First-principles data

## hexagonal TaSi2(0001)/hexagonal VB2(10-11)
r2SCAN+rVV10 results
W_sep: 3.53 J m⁻²
minimum atom–atom distance between film and substrate: 2.15 Å
Φ(TaSi2) − Φ(VB2): -0.37 eV

## P6322 SrTa4O11(11-20) on I-42d CdGeAs2(100)
r2SCAN+rVV10 results
W_sep: 0.86 J m⁻²
minimum atom–atom distance between film and substrate: 1.85 Å
interface dipole: -0.71 eV

## Cd(0001)–h-BN monolayer interface
r2SCAN+rVV10 results
rigid work of separation: 0.317 J m⁻²
monolayer–substrate separation: 3.628 Å
work function Φ of the contact: 3.872 eV
vacuum level shift on adding the 2D layer: -0.450 eV

## rhombohedral MgPSe3(0001) on hexagonal Sc2O2S(0001)
r2SCAN+rVV10 with HSE06 band edges results
VBO (MgPSe3 − Sc2O2S): -1.07 eV
CBO (MgPSe3 − Sc2O2S): -1.31 eV

## Ti3Ga/diamond(111)
r2SCAN results
interfacial energy: 2.19 J m⁻²

## cubic BeS(100)/cubic BAs(100), fit 3
r2SCAN+rVV10 results
W_sep: 2.14 J m⁻²
d_min across the interface: 1.89 Å
interface dipole: 1.39 eV

## amorphous Sr0.7Si0.3O1.3 on 4H-SiC
r2SCAN with hybrid band edges results
remark: a learned potential made the glass; this method failed a lab check: barrier for electrons
conduction band offset (CBO, Sr0.7Si0.3O1.3 relative to 4H-SiC): 0.612 eV

## Eu/AlAs(001)
r2SCAN results
interfacial energy: -1.92 J m⁻²